Simulation summary

Cu3PSe2S2 (space group C2), temperature: 300 by r2SCAN meta-GGA -> phonon thermal conductivity κ<sub>ph</sub> in the direction where it is highest, from the Boltzmann equation with r2SCAN at 300 K 3.34 W m⁻¹ K⁻¹, average lattice thermal conductivity κ<sub>L</sub> at 300 K without isotope scattering (Boltzmann transport equation, r2SCAN) 3.03 W m⁻¹ K⁻¹, fractional four-phonon contribution to the inverse lifetime of heat-carrying phonons at 300 K from Boltzmann transport theory at the r2SCAN level 12.1 %, thermal-conductivity-weighted median phonon mean free path at 300 K from r2SCAN BTE calculations 85.2 nm, lattice thermal conductivity along the a axis at 300 K from the Boltzmann transport equation with r2SCAN 3.33 W m⁻¹ K⁻¹, r2SCAN lattice thermal conductivity κ<sub>L</sub> in the b direction at 300 K from the phonon Boltzmann equation 2.77 W m⁻¹ K⁻¹